First-principles data

| Crystal | Space group | Case | Theory | Remark | Result |
|---|---|---|---|---|---|
| orthorhombic disilicon dinitride oxide | Cmc21, No. 36 | Ni interstitial defect (Ni_i) | DFT-r2SCAN | - | Bader charge on Ni for defect charge state q = +2 1.21 e; Bader charge on Ni for defect charge state q = +1 0.69 e; Bader charge on Ni for defect charge state q = 0 0.13 e; Bader charge on Ni for defect charge state q = -1 -0.34 e; Bader charge on Ni for defect charge state q = -2 -0.80 e |
| Te:ZrO2 in the antipolar Pbca phase, 3.12 cation% Te | - | cell and ions relaxed to zero stress, single Zr31TeO64 SQS cell | HSE06 on r2SCAN+rVV10 geometries | not checked against measurements | shift of the highest occupied level from its position in the polar Pca2_1 phase, using anion alignment 0.03 eV; conduction-band-minimum shift from the polar Pca21 phase's value, anion-aligned -0.18 eV |
| β-Si3N4(0001) with 6.0 NH2 and 6.0 NH per nm² | - | gain peak (mostly the symmetric N-H stretch of hydrogen-bonded NH2 bonded to Si) in the infrared difference spectrum (after less before, reacting groups only, field normal to the surface, 20 cm-1 line width) of the step N-MoF5* + N2H4 → N-MoF4(NHNH2)* + HF (earlier: MoF6 binds at N-H and loses F as HF; one surface proton had also moved), 1.5 nm² cell | r2SCAN+rVV10 | not checked against measurements; the product may have lower forms | IR intensity increase ΔI per cell, as one line of the same peak height 22 km/mol |
| unsaturated bond on a Ga atom bonded to three As atoms, close to the interface of HfO2 on GaAs(110) | - | 0.9 Å into GaAs from interface 1 (top (110) face of GaAs, in contact with HfO2) | DFT-HSE06 | one site in one model | total spin magnetisation in charge state +1 0.00 μB; shortest bond length of the Ga atom, to As, charge state +1 2.412 Å; IAO charge on the gallium atom (q = +1) 0.25 e |
| surface reaction Ti(NH3)Cl4_ads → Ti(NH2)Cl4_ads + H_ads on TiN(100), N/Ti termination | - | - | harmonic transition-state theory on optB88-vdW//rev-vdW-DF2 | the same calculation in rev-vdW-DF2 missed its lab check on barriers; a much lower path may exist | log10 k_f(200 °C) in s⁻¹ -5.3; log10 k_f(300 °C) in s⁻¹ -2.3; log10 k_f(400 °C) in s⁻¹ -0.2; lg(k_rev/s⁻¹) at 300 °C, site-normalised, unit coverages 4.0 |
| polar orthorhombic (Pca21) Hf0.5Zr0.5O2 with In on 12.5% of the cation sites and Nb on 12.5% of the cation sites | - | stress-free, one quasi-random Hf12Zr12In4Nb4O64 cell | DFT-r2SCAN | not checked against measurements | K_VRH 177 GPa; Hill-averaged shear modulus 99 GPa |
| AlEt3 adsorbed on hydroxylated monoclinic HfO2(-111), with 2.3 terminal OH, 2.3 bridging OH and 2.3 H2O per nm² | - | coverage 0.76 per nm², intact | ωB97M-V//r2SCAN+rVV10 | not checked against measurements; counts from the monomer, though the vapour can be largely dimers; a bond of the surface opens | E_ad (negative values indicate attraction to the surface) -1.89 eV |
| pristine α-Al2O3(0001) | - | Cl atom (bonded to Al of the surface) of reacted SnCl4 (split into Cl3Sn (on Al and O) and Cl (on Al)), areal coverage of 0.73 per square nanometer | HSE06 ΔSCF on r2SCAN+rVV10 geometries | not checked against measurements; other products may be lower | Cl 2p3/2 core-level shift with respect to Sn-bound Cl in gaseous SnCl4 -3.33 eV |
| cubic carbon | Fd-3m, No. 227 | O-As pair (O_C–As_C), lowest-energy configuration for each charge state | DFT-HSE06 | the pair may not be bound | ε(1+/2+) − E_v 0.34 eV; pressure derivative of the (+2/+1) level position above the valence-band maximum -6 meV/GPa; pressure dependence of the (+2/+1) level depth below E_C, d(E_C − E_T)/dP 11 meV/GPa |
| polar orthorhombic (space group No. 29) HfO2 co-substituted with Y (12.5% of cation sites) and Si (6.25% of cation sites) plus compensating O-site vacancies (3.12% of O sites) | - | cell and ions relaxed to zero stress, single Hf26Y4Si2O62 SQS cell | DFT-HSE06 | the polar phase is strongly distorted | mean static k value at fixed strain 30.7; static dielectric constant along the long a axis at fixed strain 20.4; static relative permittivity ε_r along the b axis at constant strain 25.0; ε_cc(0) at fixed strain, c being the polar axis 46.6 |
| gas-phase electron-impact dissociative ionization e + AsOCl3 → AsCl3⁺ + O + 2e | - | - | r2SCAN-D4//ωB97X-D3(BJ) | not checked against measurements | thermodynamic threshold energy at 0 K 13.28 eV |
| Mo(cyclo[CCHCHCHCH])CpCl2 adsorbed on Mo(110) | - | - | rev-vdW-DF2 | this method missed its lab check; some starts fell apart, so it may be short-lived | formation energy referenced to solid Mo and gas-phase CH4, HCl and H2 4.41 eV |
| disordered RuO2 adlayer on Ru(0001) with surface OH coverage of 3.8 per nm² (model of native RuOx on Ru) | - | reaction [C2H3O2]* + Hf(NMe2)4 → NMe2* + [C2H3O2]Hf(NMe2)3* (Hf(NMe2)4 = tetrakis(dimethylamido)hafnium) at a full inhibitor layer of acetic acid (bound by AcOH + OH* → C2H3O2* + H2O; 3.8 per nm²), 1.57 nm² surface unit cell, gas-phase pressure of 10 Pa | transition-state theory on optB88-vdW//r2SCAN+rVV10 | not checked against measurements; from a constrained structure, not a true saddle; its electronic state is in doubt; one patch of a glass that a learned potential made; other bonds change too; with estimated vibrations | Arrhenius activation energy of the surface reaction starting from the adsorbed state at 250 °C 0.23 eV; log10 of the first-order rate constant for reaction of the adsorbed species, in s⁻¹, at 250 °C 10.9; base-10 logarithm of the reverse rate coefficient in s⁻¹ at 250 °C 8.4; log₁₀ of the forward reaction rate per surface site (s⁻¹) at 250 °C, back reaction ignored 4.1 |
| amorphous In-Ga-Zn-O (In:Ga:Zn = 1:3:2) | - | Ga atom (neighbours O at 1.87, 1.88 and 1.89 Å; H at 1.56 Å; nearest metal Ga at 2.97 Å; 1.56 Å from the defect) at an O vacancy holding two H (charge +1; as two H on metals; the missing O was bonded to 1 In, 1 Ga and 2 Zn; nearest metals Ga at 1.7 Å, Zn at 1.9 Å, Zn at 2.3 Å, In at 2.8 Å and Zn at 3.5 Å) | LAK on r2SCAN geometries | a learned potential made the glass; this form is never the stable one in HSE06 | s-projected atomic spin population (PAW sphere) 0.004 electrons; atomic p spin population (PAW sphere) 0.006 electrons; n_d↑ − n_d↓ in the atom's PAW sphere 0.002 electrons |
| an isolated pair of neutral Li and Cs atoms | - | lowest electronic state found | scalar-relativistic r2SCAN | - | energy of the second-lowest electron configuration found relative to the lowest at r = 1 Å 0.28 eV; energy of the second-lowest electron configuration found relative to the lowest at r = 1.1 Å 0.18 eV; energy of the second-lowest electron configuration found relative to the lowest at r = 1.2 Å 0.12 eV; energy of the second-lowest electron configuration found relative to the lowest at r = 1.3 Å 0.09 eV; energy of the second-lowest electron configuration found relative to the lowest at r = 1.4 Å 0.09 eV; energy of the second-lowest electron configuration found relative to the lowest at r = 1.5 Å 0.10 eV |
| single Cu adatom on Cu(100) with 25% of the surface-layer atoms replaced by Ta | - | - | transition-state theory on RPBE with r2SCAN+rVV10's prefactor | not checked against measurements; the adatom is partly embedded, or the surface buckles under it; the added element's arrangement is assumed | jump rate per path along the easiest diffusion direction at 25 °C 250000 s⁻¹; jump rate per path along the easiest diffusion direction at 100 °C 7e+06 s⁻¹; jump rate per path along the easiest diffusion direction at 250 °C 3.2e+08 s⁻¹; jump rate per path along the easiest diffusion direction at 400 °C 2.7e+09 s⁻¹ |
| CH3NH2 adsorbed on the Al-terminated Al3Ti(110) surface | - | - | optB88-vdW//rev-vdW-DF2 | the same calculation in rev-vdW-DF2 missed its lab check | adsorption energy, with more negative values meaning stronger binding -1.06 eV; formation energy w.r.t. CH4(g) + NH3(g) + H2(g) -0.03 eV |
| H-passivated Si(100)-2×1 with each dimer atom bonded to one H | - | ethanol adsorbed, supercell area of 1.18 nm² | transition-state theory on ωB97M-V//r2SCAN+rVV10 | not checked against measurements | base-10 logarithm of the rate constant for desorption of the intact molecule in s⁻¹ at 150 °C 12.0; base-10 logarithm of the rate constant for desorption of the intact molecule in s⁻¹ at 250 °C 12.7 |
| AlH3(N(CH3)3) adsorbed on Al-terminated γ-TiAl(110) | - | - | rev-vdW-DF2 | this method missed its lab check on binding energies | G_ads (harmonic), 10 Pa, 200 °C -0.55 eV; G_ads (harmonic), 10 Pa, 300 °C -0.27 eV; G_ads (harmonic), 10 Pa, 400 °C 0.00 eV |
| H interstitial in 5:1:3 (In:Ga:Zn) amorphous In-Ga-Zn oxide | - | realization no. 5 of the 168-atom cell | DD-PBE0 + transition-state theory with r2SCAN prefactors | a learned potential made the glass; the activation energy is too high, to judge by measurements | Arrhenius E_a of defect diffusivity D, charge +1, 100–400 °C 1.69 eV; base-10 logarithm of the diffusivity prefactor D_0 in cm²/s in the +1 charge state, 100–400 °C 0.2 |
| amorphous In-Ga oxide (In:Ga = 3:1) | - | In atom (bonded to 6 O; 3.82 Å from the defect) at an O vacancy (charge +2; the missing O was bonded to 1 In and 2 Ga; nearest metals Ga at 2.0 Å, Ga at 2.1 Å, In at 2.2 Å, Ga at 3.2 Å and In at 3.2 Å) | LAK on r2SCAN geometries | such values missed their lab check, which had only other elements; a learned potential made the glass | ¹¹⁵In C_Q 222 MHz |
| Si-O bond-breaking step in wet etching of SiO2 (modeled by the Si(OH)3-OSi(OH)3 cluster) by liquid water | - | +4 explicit H2O, pure H2O, associative | r2SCAN-D4/SMD//B3LYP-D4 | this method missed its lab check; the change with temperature is unreliable | log10 k (Eyring, per bond, k in s⁻¹, 80 °C, pure water) 1.5; log10 k (Eyring, per bond, k in s⁻¹, 160 °C, pure water) 1.3 |
| amorphous MoO3 with 4.1 OH per nm² (a model of molybdenum's native oxide) | - | reaction O-H* + HfCl4 → O-HfCl3* + HCl, 1.46 nm² cell, gas at 10 Pa | transition-state theory on rev-vdW-DF2//r2SCAN+rVV10 | not checked against measurements; one patch of a glass that a learned potential made | k_B T² d ln k_des/dT for the gaseous product at 250 °C 0.42 eV; lg(k_des/s⁻¹) for gaseous product desorption, T = 250 °C 11.5 |
| bare amorphous InGaZnO4 | - | etch step PF3(g) → F (on 1 In and 1 Zn) + PF2 (on 1 O) (PF3 breaking its P-F bond), 1.16 nm² cell | r2SCAN+rVV10 | one patch of a glass that a learned potential made | Δμ_z per cell (surface with adsorbed products − initial surface, z pointing out of the surface) 0.21 e Å |
| vitreous SrTiO3 | - | reaction Ti-O + H2O → Ti-OH + H-O of one molecule with one Ti-O bond, at one 1.96 Å bond picked for a low product, with the attacked Ti bonded to 5 O, and the leaving O to 2 Ti and 1 Sr at angles of 103° and 121° to the bond, at the transition state | r2SCAN+rVV10 | a learned potential made the glass; other bonds change too; the attacked bond doesn't fully break | net atomic charge on the attacked Ti (Bader) 2.19 e; Bader charge of the leaving oxygen -1.32 e; Bader charge on the O atom of the molecule -1.35 e; partial charge (Bader) on the transferred H 0.62 e |
| H-passivated Ge(100)-2×1 surface made up of H–Ge–Ge–H dimers | - | band of the Ge-H stretch of GeH bonded to three Ge (5 modes per cell) at the reacting site before the step Ge-H* + Hf(NEtMe)4 → Ge-Hf(NEtMe)3* + HNEtMe, simulation cell of 1.3 nm² | rev-vdW-DF2 | - | mean bond distance of the stretching bonds 1.557 Å |
| gaseous IrCl2Br2⁺ | - | singlet, cation of: dibromodichloroiridium | B2GP-PLYP-D3(BJ)//ωB97X-D3(BJ) | - | electronic energy difference (triplet minus singlet) 0.42 eV |
| bare RuAl (110) substrate | - | Co atom (in C10H9Co2O4; bonded to 4 C and Co, and to 2 Al and Ru of the surface) of reacted dicobalt hexacarbonyl tert-butylacetylene (split into C10H9Co2O4 (on Al and Ru), 2 × CO (on Ru) and H (on Ru)), areal coverage of 1.00 per square nanometer | r2SCAN on r2SCAN+rVV10 geometries | other products may be lower | Q_Bader of Co (ground state) 0.14 e; Bader charge on core-ionised Co, counting the hole's positive charge 0.10 e; number of electrons gained by the adsorbate on core-hole formation from Bader analysis, which overestimates the charge transfer 0.88 |
| In-Ga-O in the amorphous phase (In:Ga at. ratio 1:2) | - | O atom (bonded to 2 In and 1 Ga; 3.27 Å from the defect) at interstitial H (charge +1; as a hydroxyl; nearest metals Ga at 2.5 Å, In at 2.6 Å, In at 2.6 Å, In at 2.9 Å and In at 2.9 Å) | DFT-r2SCAN | such values missed their lab check; a learned potential made the glass; includes a lasting rearrangement of the glass | ¹⁷O quadrupole coupling C_Q (eQV_zz/h) 5.30 MHz; EFG asymmetry parameter η 0.43 |
| pristine tungsten (110) substrate | - | surface W atom (bonded to 10 W, and to O of the adsorbate; level with the adsorbate-free surface's top heavy atom; one of 6 alike) beside reacted RuO4 (split into Ru (on W) and 4 × O (on W)), areal coverage of 0.88 per square nanometer | r2SCAN on r2SCAN+rVV10 geometries | other products may be lower | Q_Bader of W (ground state) 0.34 e; Bader charge on core-ionised W, counting the hole's positive charge -0.22 e; difference between the highest and lowest initial-state W 4f7/2 shifts of like atoms 0.30 eV |
| a 6-atom Pt cluster on Ru(0001), with a quarter layer of O in hcp hollows (2×2) | - | lowest form found, unreacted with the surface | DFT-PBEsol | the same calculation in r2SCAN+rVV10 missed its lab check; a larger cell may hold a lower, longer shape; rests on an intact structure that is metastable against reacting with the surface; the program warned about an electronic state | E_b/n relative to isolated gas-phase atoms (positive = bound) 5.63 eV |
| (Sc, V) co-doped monoclinic ZrO2 (P21/c) with 6.25% Sc and 6.25% V on the cation sites | - | cell and ions relaxed to zero stress, single Zr28Sc2V2O64 SQS cell | DFT-HSE06 | not checked against measurements | mean optical dielectric constant 4.60 |